Calculated properties

Task: estimate the HSE result for Ba2Cu3Se2O2 (100) (I4/mmm, #139) (4.0 Å thick) (remark: doubtful: it includes the strain energy of another functional's geometry).
Answer: surface energy 0.6 J/m2